Crystal & Symmetry & Case & Method & Result & experiment \\
\hline
MnHf3CN3 & Pm-3m & - & r2SCAN & volumetric mass density 11.55 g/cm³; energy above the convex hull of competing phases 9 meV atom⁻¹; E_coh 6.99 eV per atom; total density of states (TDOS) at EF 0.22 per eV per atom & - \\
cubic Li2KSb & Fm-3m, No. 225 & - & r2SCAN & volumetric mass density 3.11 g/cm³; energy above the convex hull of competing phases 72 meV atom⁻¹; E_coh 2.26 eV per atom & - \\
Na2AuSb & Cmcm & - & r2SCAN & volumetric mass density 5.88 g/cm³; energy above the convex hull of competing phases -51 meV atom⁻¹ & - \\
orthorhombic Mn2MgLiS4 & Pmn21, No. 31 & - & r2SCAN & volumetric mass density 2.65 g/cm³; E_coh 3.88 eV per atom; total density of states (TDOS) at EF 0.27 per eV per atom & - \\
hexagonal Li3Sb & P63/mmc & - & r2SCAN & volumetric mass density 3.00 g/cm³; energy above the convex hull of competing phases -94 meV atom⁻¹; E_coh 2.56 eV per atom & density = 2.98 g/cm³ (α, Na3As type, X-ray density) \\
hexagonal CoMnAs & P-62m, No. 189 & - & r²SCAN+rVV10 & volumetric mass density 8.05 g/cm³; energy above the convex hull of competing phases 44 meV atom⁻¹; E_coh 4.14 eV per atom; total density of states (TDOS) at EF 0.49 per eV per atom & - \\
AgInF4 & C2/c & - & r2SCAN & volumetric mass density 5.73 g/cm³; energy above the convex hull of competing phases 45 meV atom⁻¹; E_coh 3.69 eV per atom & - \\
triclinic P4S16 & P-1, No. 2 & - & r²SCAN+D3 & volumetric mass density 2.04 g/cm³ & - \\
orthorhombic ZrCs2As2 & Ibam, No. 72 & - & r²SCAN+rVV10 & volumetric mass density 4.26 g/cm³; energy above the convex hull of competing phases -7 meV atom⁻¹; E_coh 3.62 eV per atom & - \\
tetragonal AgMgSc & I4mm, No. 107 & - & r2SCAN & volumetric mass density 4.76 g/cm³; energy above the convex hull of competing phases 34 meV atom⁻¹; E_coh 3.02 eV per atom; total density of states (TDOS) at EF 0.68 per eV per atom & - \\
monoclinic FeLa2As4 & P21, No. 4 & - & r2SCAN & volumetric mass density 6.29 g/cm³; energy above the convex hull of competing phases 112 meV atom⁻¹; E_coh 4.43 eV per atom; total density of states (TDOS) at EF 0.42 per eV per atom & - \\
hexagonal Bi2TlCa3Ba3 & P-62m, No. 189 & - & r²SCAN+rVV10 & volumetric mass density 5.58 g/cm³; energy above the convex hull of competing phases -7 meV atom⁻¹; E_coh 3.16 eV per atom; total density of states (TDOS) at EF 0.73 per eV per atom & - \\
tetragonal ordered ZnGa0.5Al0.5Te2 & I-42m, No. 121 & - & r²SCAN+rVV10 & volumetric mass density 4.90 g/cm³; energy above the convex hull of competing phases 202 meV atom⁻¹; E_coh 2.81 eV per atom; total density of states (TDOS) at EF 0.06 per eV per atom & - \\
Ti2AgGa & I4/mmm & - & optB86b-vdW & volumetric mass density 7.05 g/cm³; energy above the convex hull of competing phases 98 meV atom⁻¹; total density of states (TDOS) at EF 1.22 per eV per atom & - \\
Cr2NbWO8 & Cm & - & r2SCAN & volumetric mass density 5.70 g/cm³; E_coh 6.14 eV per atom & - \\
hexagonal ZnSrGe & P63/mmc, No. 194 & - & r2SCAN & volumetric mass density 5.11 g/cm³; energy above the convex hull of competing phases -97 meV atom⁻¹; E_coh 3.01 eV per atom; total density of states (TDOS) at EF 0.137 per eV per atom & - \\
monoclinic MnFeBO6C & P2/c, No. 13 & - & r²SCAN+U & volumetric mass density 3.98 g/cm³; energy above the convex hull of competing phases 27 meV atom⁻¹ & - \\
rhombohedral TiNiBa2O6 & R-3m, No. 166 & - & r2SCAN & volumetric mass density 6.20 g/cm³; energy above the convex hull of competing phases 56 meV atom⁻¹; E_coh 5.67 eV per atom & - \\
rhombohedral W2Ta2HfC5 & R-3m, No. 166 & without spin polarization & r2SCAN & volumetric mass density 14.55 g/cm³; E_coh 8.01 eV per atom; total density of states (TDOS) at EF 0.32 per eV per atom & - \\
tetragonal Ir3Ru & I4/mmm, No. 139 & - & r2SCAN & volumetric mass density 20.07 g/cm³; E_coh 6.95 eV per atom; total density of states (TDOS) at EF 0.83 per eV per atom & - \\
MgFe3Ge2 & P6/mmm & - & PBE & volumetric mass density 6.40 g/cm³; energy above the convex hull of competing phases 101 meV atom⁻¹; E_coh 4.01 eV per atom; total density of states (TDOS) at EF 0.65 per eV per atom & - \\
SnGe2Br4 & P-3m1 & - & r²SCAN+rVV10 & volumetric mass density 4.39 g/cm³; energy above the convex hull of competing phases 45 meV atom⁻¹; E_coh 3.06 eV per atom & - \\
NiCoAl2O6 & R3 & - & r²SCAN+U & volumetric mass density 5.02 g/cm³ & - \\
spinel Co2CuSe4 & Fd-3m, No. 227 & - & r²SCAN+rVV10 & volumetric mass density 6.79 g/cm³; energy above the convex hull of competing phases -42 meV atom⁻¹; E_coh 3.93 eV per atom; total density of states (TDOS) at EF 0.47 per eV per atom & - \\